Computed values

DFT-r2SCAN run on ZnLiPt2 in P4/mmm finished: lowest optical phonon frequency at Γ (imaginary shown as negative) = 97.68 cm-1
DFT-PBE run on WP in P-6m2 finished: lowest optical phonon frequency at Γ (imaginary shown as negative) = 390.2 cm-1
PET-OMAD-S (machine-learned potential) run on Ag3In3BiSb in Pmm2 finished: lowest optical phonon frequency at Γ (imaginary shown as negative) = 17.47 cm-1
EAM (force field) run on hcp Al in P6_3/mmc finished: lowest optical phonon frequency at Γ (imaginary shown as negative) = 101.9 cm-1
DFT-PBE run on GaInSe3 in P6_3/mmc, lattice parameters set to InGaS3 values finished: lowest optical phonon frequency at Γ (imaginary shown as negative) = -130.9 cm-1
EAM (force field) run on Pb2AuZr in P4/nmm (remark: doubtful: it relaxed to a cell whose proportions differ from the given one's by over 8%) finished: lowest optical phonon frequency at Γ (imaginary shown as negative) = 37.69 cm-1
non-SCC DFTB (tight binding) run on 4H-SiC, uniaxially strained by +1.6% along [1-100] finished: lowest optical phonon frequency at Γ (imaginary shown as negative) = 199.0 cm-1
revPBE+D3 run on wurtzite BN, biaxial ε∥ = +1.2%, (0001) plane finished: lowest optical phonon frequency at Γ (imaginary shown as negative) = 484.3 cm-1